| compound | symmetry | case | functional | remark | result |
|---|---|---|---|---|---|
| BaSrZr2O6 | P4mm | on the lattice of BaSrTi2O6 | PBEsol | - | mean distance to the nearest neighbour 2.101 Å; mean distance from the Zr site to its 6 nearest neighbours 1.974 Å |
| Ir₂NbGe₂ | #139 | at the lattice parameters of Co₂NbGe₂ | r²SCAN | - | mean distance to the nearest neighbour 2.374 Å; mean distance from the Ir site to its 4 nearest neighbours 2.331 Å |
| In₃GaN₃Sb | #156 | at the lattice parameters of In₃AlN₃Sb | r2SCAN+rVV10 | - | mean distance to the nearest neighbour 2.154 Å; mean distance from the Ga site to its 4 nearest neighbours 1.988 Å |
| HfTaTi2O8 | C2/m | +4.5% biaxial strain in the (001) plane, other dimensions held | r²SCAN | - | mean distance to the nearest neighbour 2.044 Å; shortest distance from O to its first shell of neighbours 2.024 Å; longest distance from O to its first shell of neighbours 2.131 Å |
| gold | #229 | - | r²SCAN | doubtful | mean distance to the nearest neighbour 2.838 Å; mean distance from the Au site to its 8 nearest neighbours 2.838 Å |
| NaAgTlPO₄ | #82 | at the lattice parameters of KNaTlPO₄ | HSE06 | - | mean distance to the nearest neighbour 1.965 Å; mean distance from the Ag site to its 4 nearest neighbours 2.463 Å |
| CaInSn₄ | #71 | at the lattice parameters of SrInSn₄ | r²SCAN | - | mean distance to the nearest neighbour 3.136 Å; mean distance from the Ca site to its 14 nearest neighbours 3.674 Å |
| In₂Al₄N₃As₃ | #156 | at the lattice parameters of Ga₂Al₄N₃As₃ | r²SCAN | - | mean distance to the nearest neighbour 2.080 Å; mean distance from the In site to its first shell of neighbours 2.137 Å |